paraelectric LiNbO3 (R-3c), (01-15) surface
functional: r²SCAN
remark: perhaps lowered by a distortion
γ_surf: 0.91 J m-2

AlInZn₄MgO₈ (11-20) (R3m, rhombohedral)
functional: r²SCAN
γ_surf: 1.21 J m-2

ordered CsHg₀.₇₅Zn₀.₂₅InTe₃ (110) (C2/c, monoclinic)
functional: r²SCAN
γ_surf: 0.21 J m-2

ZnB2Se4 (I-4), (102) surface
functional: r2SCAN+rVV10
γ_surf: 0.59 J m-2

WCa₃O₆ (12-32) (R-3, rhombohedral)
functional: r2SCAN+U
γ_surf: 1.13 J m-2

Sr2HgGe (Fm-3m), (111) surface
functional: r²SCAN
γ_surf: 0.58 J m-2

BaCu2Ga2 (I4/mmm), (001) surface
functional: r²SCAN
γ_surf: 0.77 J m-2

Hf4C3N (R-3m), (01-18) surface
functional: r²SCAN
γ_surf: 1.81 J m-2

Ga₆CdAs₄Se₄ (110) (F-43m, cubic)
functional: r2SCAN+rVV10
γ_surf: 0.75 J m-2

LiCuTe (F-43m), (111) surface
functional: r²SCAN
γ_surf: 0.56 J m-2

MoRe4N3 (P63/mmc), (0001) surface
functional: r²SCAN
γ_surf: 1.34 J m-2

Ba2Te7O16 (C2), (100) surface
functional: r²SCAN
γ_surf: 0.30 J m-2

In₂SeS₂ (101) (I4₁md, tetragonal)
functional: r2SCAN+rVV10
remark: may be polar
γ_surf: 0.63 J m-2

Be₃₁ZnO₃₂ (100) (P-4m2, tetragonal)
functional: r²SCAN
γ_surf: 1.55 J m-2

Ti₅Sc₂Ge₂N₁₀ (001) (P2/m, monoclinic)
functional: r2SCAN+rVV10
γ_surf: 0.25 J m-2

Zr₂Sc₂YN₅ (101) (C2/m, monoclinic)
functional: r²SCAN
γ_surf: 1.43 J m-2